First-principles data

r²SCAN+rVV10 gives C₁₄H₉F₃N₃ in No. 2 an electrons per atom (filled shells, F 2p) of 5.0 and a band centre from the valence band top (filled shells, F 2p) of -7.27 eV.